Calculated properties

Mo(110), with half a layer of O in threefold hollows (2×1), F atom (bonded to B, and to Mo of the surface) of intact adsorbed BF3, coverage 0.89 per nm²
functional: r²SCAN on r²SCAN+rVV10 geometries
ground-state Bader charge of F: -0.81 e
net Bader charge of the core-ionized fluorine atom, core-hole charge included: -0.06 e
adsorbate Bader electron gain in the core-hole state (overstates charge transfer): 0.24

HfO2/SiO2/Si0.75Ge0.25(001) (channel strained to Si), Si dangling bond (backed by two Ge and one O) (charge 0; spin moment 1 μB; 0.4 Å into the Si0.75Ge0.25 from the Si0.75Ge0.25/SiO2 interface at the channel's lower face; nearest its centre are Si at 0.0 Å, O at 1.6 Å and Ge at 2.4 Å) in a stack
functional: PBEsol on HSE06 geometries
remark: atoms' shifts narrowly missed their lab check; one small model of the interface; the alloy is an ordered stand-in
defect-induced initial-state Si 2p core-level shift for one atom 4.3 Å from the defect center: 0.00 eV
defect-induced initial-state O 1s core-level shift for one atom 4.3 Å from the defect center: 0.00 eV

amorphous InGaZnO4, O atom (bonded to 1 In, 1 Ga and 1 Zn; 2.80 Å from the defect) at interstitial H (charge +1; as a hydroxyl; nearest metals Zn at 2.2 Å, Ga at 2.3 Å, In at 2.4 Å, In at 2.6 Å and Zn at 2.7 Å)
functional: r2SCAN meta-GGA
remark: not checked against measurements; a learned potential made the glass; without the cell's charged background, about 0.2 eV higher per unit of positive charge; with the core hole its sign may differ
initial-state O 1s core-level binding energy shift relative to the O average in the defect-free film: -0.01 eV
initial-state chemical shift of the O 1s XPS binding energy from the same atom's defect-free value: 0.17 eV

antipolar orthorhombic (Pbca) Hf0.5Zr0.5O2 doped with 3.12 cat.% Mn, charge-compensated by oxygen vacancies on 1.56% of the O sites, stress-free, one quasi-random Zr16Hf15MnO63 cell
functional: DFT-LDA
remark: not checked against measurements
shortest pseudocubic lattice parameter: 4.965 Å
intermediate axis length of the pseudocubic unit cell: 5.028 Å
longest pseudocubic lattice parameter: 5.190 Å

SiCl4 on the fully Ge–H terminated Ge(110) surface, coverage 0.74 per nm², intact
functional: r²SCAN+rVV10
sum of the net atomic Bader charges over the adsorbate: -0.01 e
shift in the local vacuum level above the surface upon adsorption: -0.03 eV

the reaction CCHCHCHO* → CCHCHCO* + H* on Ru(10-11)
functional: harmonic transition-state theory on r²SCAN+rVV10//rev-vdW-DF2
remark: the same calculation in rev-vdW-DF2 missed its lab check on barriers
log10 of the forward rate constant in s⁻¹ at 200 °C: 11.4
log10 of the forward rate constant in s⁻¹ at 300 °C: 11.7
log10 of the forward rate constant in s⁻¹ at 400 °C: 11.9
common logarithm of the rate constant of the back reaction in s⁻¹ per site, at 300 °C and unit coverages: 6.0

dimolybdenum nitride in I41/amd, random distribution of H on the N sublattice, 12.0 per 100 lattice sites, or 36% of the N sites
functional: DFT (PBEsol)
remark: the perfect host distorts too; even the perfect host changes shape in PBEsol, so it may not keep this structure
N(EF): 0.53 states/(eV atom)

reaction CoCp(CO)* → Co(CO)* + (Cp)* on Al/Co-terminated CoAl(110)
functional: harmonic transition-state theory on optB88-vdW//rev-vdW-DF2
remark: the same calculation in rev-vdW-DF2 missed its lab check on barriers; DFT didn't follow the whole path
log10 of the forward rate constant in s⁻¹ at 200 °C: -0.2
log10 of the forward rate constant in s⁻¹ at 300 °C: 2.2
log10 of the forward rate constant in s⁻¹ at 400 °C: 3.8
common logarithm of the rate constant of the back reaction in s⁻¹ per site, at 300 °C and unit coverages: 9.7